Relaxed structures from a DFT study of La on Zr's site next to W on Hf's site in HfZrO4 (Pc); polar orthorhombic phase, Hf and Zr in alternate (001) planes

They can include metastable forms, forms that only their symmetry keeps from distorting, and reference structures, such as a clean host or a free molecule. Many lattices were held, and may come from another functional. Learned potentials proposed many of the starting structures, and made any amorphous part.

A supercell with the defect (23 Hf, 1 La, 96 O, 1 W and 23 Zr atoms, net moment 1 μB), relaxed in HSE06:
144
Lattice="-5.2731 -10.1022 5.0861 -5.25 5.0511 -10.1482 5.2808 -5.0511 -10.1641" pbc="T T T"
La -0.025 -1.263 -17.712
O -1.377 -4.857 -16.52
O -1.431 0.236 -16.397
O -0.774 -2.237 -15.674
Hf -2.424 -6.212 -15.247
Hf 0.222 -3.895 -15.191
Hf -2.451 -1.174 -15.173
O -3.807 -5.228 -13.97
O -1.178 -4.862 -13.965
O -3.82 -0.174 -13.927
O -1.178 0.202 -13.92
O -1.893 -7.212 -13.453
O -4.552 -7.904 -13.417
O -4.549 -2.868 -13.436
O 0.744 -2.895 -13.396
O -1.962 -2.128 -13.296
Zr -2.735 -8.862 -12.657
Zr -5.404 -6.228 -12.665
Zr -0.131 -6.234 -12.682
Zr -2.779 -3.867 -12.679
Zr 2.523 -3.875 -12.666
Zr -0.133 -1.193 -12.686
Zr -2.75 1.197 -12.688
O -1.345 -9.905 -11.417
O -4.041 -5.189 -11.408
O 1.24 -5.237 -11.411
O 3.89 -4.963 -11.443
O -1.391 -4.858 -11.408
O -4.09 -0.112 -11.398
O -1.41 0.177 -11.386
O -3.895 -10.139 -11.293
O -3.363 -7.804 -10.888
O -0.718 -7.25 -10.89
O 1.951 -2.878 -10.857
O -3.355 -2.841 -10.863
O -5.976 -2.195 -10.882
O -3.386 2.184 -10.876
O -5.972 -7.216 -10.838
O -0.668 -2.204 -10.845
Hf -2.439 -11.254 -10.156
Hf 0.196 -8.928 -10.161
W -5.025 1.144 -10.184
Hf -5.073 -8.887 -10.104
Hf -2.435 -6.2 -10.135
Hf 2.802 -6.235 -10.141
Hf -5.085 -3.867 -10.136
Hf 0.206 -3.891 -10.14
Hf -2.396 -1.223 -10.147
O 3.982 -4.773 -8.96
O -1.196 -9.935 -8.897
O 1.416 -5.269 -8.885
O -3.828 -5.231 -8.885
O -6.461 -4.86 -8.878
O -1.186 -4.866 -8.875
O -3.81 -0.313 -8.926
O -6.402 0.183 -8.944
O -1.173 0.163 -8.874
O -3.824 -10.293 -8.836
O -4.538 1.887 -8.558
O -1.919 -12.306 -8.375
O 3.233 -7.301 -8.429
O 0.731 -2.885 -8.351
O 0.65 -7.955 -8.346
O -4.552 -7.915 -8.319
O -7.188 -7.214 -8.332
O -1.937 -7.225 -8.342
O -4.563 -2.903 -8.315
O -7.18 -2.157 -8.349
O -1.898 -2.194 -8.341
Zr -0.157 -11.295 -7.613
Zr -2.778 -8.92 -7.586
Zr 2.45 -8.923 -7.618
Zr -5.414 -6.217 -7.605
Zr -0.152 -6.247 -7.595
Zr -2.777 -3.872 -7.601
Zr 2.507 -3.886 -7.615
Zr -8.045 -3.846 -7.6
Zr -5.394 -1.186 -7.622
Zr -0.116 -1.21 -7.601
Zr -2.735 1.103 -7.638
O -4.045 -10.292 -6.304
O 1.214 -10.291 -6.34
O -1.412 -9.936 -6.33
O -9.294 -5.238 -6.325
O -4.039 -5.239 -6.325
O 1.217 -5.228 -6.323
O -6.661 -4.85 -6.328
O -1.411 -4.873 -6.326
O -4.006 -0.184 -6.346
O -1.399 0.177 -6.326
O -3.442 2.281 -5.941
O -0.732 -12.322 -5.817
O -3.356 -7.912 -5.778
O 1.889 -7.894 -5.813
O -6.001 -7.259 -5.805
O -0.735 -7.256 -5.787
O -3.336 -2.86 -5.789
O -8.616 -2.826 -5.816
O 1.901 -2.831 -5.803
O -5.97 -2.183 -5.793
O -0.714 -2.2 -5.799
Hf 0.192 -13.97 -5.059
Hf -5.081 -8.929 -5.065
Hf 0.183 -8.93 -5.076
Hf -7.69 -6.204 -5.073
Hf -2.453 -6.223 -5.068
Hf -5.071 -3.863 -5.067
Hf 0.193 -3.872 -5.073
Hf -2.433 -1.188 -5.063
Hf -2.449 -11.288 -5.047
O -8.973 -5.101 -3.856
O -3.828 -10.281 -3.796
O -1.194 -9.916 -3.808
O -3.811 -5.219 -3.807
O -6.41 -4.897 -3.808
O -1.19 -4.877 -3.812
O -3.804 -0.18 -3.804
O -1.177 0.172 -3.817
O -4.575 -7.923 -3.268
O -7.252 -7.242 -3.277
O -1.938 -7.22 -3.256
O -4.548 -2.858 -3.277
O 0.724 -2.865 -3.29
O -1.904 -2.186 -3.27
O -1.937 -12.247 -3.23
Zr -2.79 -8.917 -2.522
Zr -5.412 -6.237 -2.524
Zr -0.169 -6.247 -2.548
Zr -2.78 -3.859 -2.532
Zr -0.121 -1.183 -2.549
O -4.016 -5.246 -1.261
O -4.048 -10.272 -1.247
O -1.423 -9.904 -1.249
O -1.368 -4.841 -1.247
O -3.361 -7.897 -0.714
O -6.017 -7.257 -0.728
O -3.378 -2.85 -0.748
O -0.678 -2.323 -0.705
Hf -2.462 -11.273 0.005
Hf -5.087 -8.914 0.012
Hf -2.438 -6.216 -0.003
O -3.836 -10.274 1.274
O -3.831 -5.237 1.257
O -4.567 -7.918 1.804
